Task: estimate the r2SCAN+rVV10//rev-vdW-DF2 result for the surface reaction HF(ads) → F(ads) + H(ads) on Si-terminated Mo5Si3(110) (remark: not checked against measurements).
Answer: reaction energy (each species adsorbed separately) -1.64 eV

Task: estimate the B3LYP-D4/C-PCM result for the intermediate in the aqueous cleavage of the Si-O bond of Si(OH)3-OSi(OH)3 (a cluster model of SiO2) by HF2⁻ (1 further explicit water, etchant at 1 mol/L, associative path; at this point: adduct).
Answer: Si-O distance (bond to the leaving group) 1.665 Å, Si-F distance (new bond) 1.762 Å and angle between the new bond and the bond to the leaving group 91 degrees

Task: estimate the RPBE//rev-vdW-DF2 result for the decomposition of surface-bound CH2CCH to surface-bound CH2 and CHC on silicon-terminated NiSi2(111).
Answer: activation barrier from the adsorbed reactant 2.15 eV

Q: What does DFT (r2SCAN) give for zinc blende AlN with Mg on 4.17% of the cation sites and Ta on 2.08% of the cation sites (stress-free, one quasi-random Al45Mg2TaN48 cell) (remark: not checked against measurements)?
A: The energy relative to the wurtzite phase is 62.8 meV per formula unit.

Q: What does rev-vdW-DF2 give for Ir(Me-amd)(CO)2 adsorbed on Ir(111) (Me-amd: N,N'-dimethylacetamidinate) (remark: this method missed its lab check on binding energies)?
A: The harmonic free energy of adsorption at 10 Pa (200 °C) is -1.91 eV, the harmonic free energy of adsorption at 10 Pa (300 °C) is -1.60 eV and the harmonic free energy of adsorption at 10 Pa (400 °C) is -1.30 eV.

Q: What does r2SCAN-D4/SMD//B3LYP-D4 with no outer waters give for the aqueous conversion of [Ga(S2O3)(H2O)5]⁺ (octahedral, singlet, ligand bound by 1 S) to [Ga(S2O3)(H2O)4]⁺ (octahedral, singlet, ligand bound by 1 S and 1 sulfuryl O) (balanced by liquid water; ligand, in any protonation state: thiosulfate) (remark: not checked against measurements)?
A: The standard Gibbs energy change at 25 °C is 12.0 kJ/mol.

Q: What does rev-vdW-DF2 give for the Al–Cl scission reaction Al(C5H7O2)Cl2* → Al(C5H7O2)Cl* + Cl* (C5H7O2 = acac) on Al/Ni-terminated NiAl(110) (acac: acetylacetonate)?
A: The Al-Cl distance in the transition state (breaking bond) is 3.13 Å, the magnitude of the transition state's imaginary frequency (rigid slab) is 16 cm-1, the net Bader charge on the adsorbate in the transition state is -0.38 e and the zero-point correction to the forward barrier is -0.01 eV.

Task: estimate the r2SCAN+rVV10//rev-vdW-DF2 result for the reaction CH2NH2* → CH2* + NH2* on Mo/Si-terminated tetragonal MoSi2(110) (remark: not checked against measurements).
Answer: reaction energy (each species adsorbed separately) -0.88 eV